Calculated properties

At the HSE06 hybrid DFT level, Li3P2O2N3 in P2_1, #4 shows a computed Eg of 7.15 eV.
According to r²SCAN+rVV10, BaMnO2 in P4/mmm, #123 has a crystallographic density Dx of 6.18 g cm⁻³, a signed distance to the hull of all other phases (positive above) of 56 meV/atom, a cohesive energy Ec of 5.27 eV/atom and an electronic density of states at the Fermi level N(EF) of 0.17 per eV per atom.
According to DFT (PBE), La4Yb3Rh4Te5 in R-3m, #166 has a volume per atom of 28.9 Å³ per atom.
According to r²SCAN+rVV10, Na2ZnS2 in Ibam, #72 has a volume per atom of 20.5 Å³ per atom.
At the r²SCANh level, La2Ac2N2Te3 in C2/m, #12 shows a formation energy of -1.94 eV/atom.
According to r2SCAN meta-GGA, AgIr(PO4)2 in C2/m, #12 has a formation energy of -1.57 eV/atom.
At the DFT (PBE) level, Cs2ZrSe3 in Cmcm shows a signed distance to the hull of all other phases (positive above) of -81 meV/atom.
At the r2SCAN meta-GGA level, BiCuOS in P4/nmm, #129 shows a crystallographic density Dx of 8.29 g cm⁻³, a signed distance to the hull of all other phases (positive above) of -27 meV/atom and a cohesive energy Ec of 3.76 eV/atom.